Computed values

- La on Al's site near the interface of amorphous Al2O3 on amorphous InGa3Zn2O8, 0.4 Å into the amorphous InGa3Zn2O8 from interface 1, at a site bonded to 5 O: HSE06 (remark: one site in one model; a metastable level; the glass itself may hold the carrier; not converged with the cell's size; includes rebonding) optical (vertical) transition level ε_opt(+1→0) with respect to the valence band maximum of amorphous InGa3Zn2O8 2.92 eV, E_relax after vertical transition (+1 → 0) 2.11 eV, mass-weighted distortion ΔQ (+1/0) 7.7 amu^½ Å
- Zn on Hf's site near the interface of amorphous HfO2 on amorphous InGa3Zn2O8, 0.9 Å into the amorphous HfO2 from interface 2, at a site bonded to 6 O: HSE06 (remark: one site in one model; a metastable level; the glass itself may hold the carrier; includes a wider rearrangement of the stack; involves a charge at which the stack's own anions bond to each other; not converged with the cell's size; this method missed its lab check; includes rebonding) optical (vertical) transition level ε_opt(+1→0) with respect to the valence band maximum of amorphous InGa3Zn2O8 3.18 eV, E_relax after vertical transition (+1 → 0) 2.88 eV, mass-weighted distortion ΔQ (+1/0) 26.2 amu^½ Å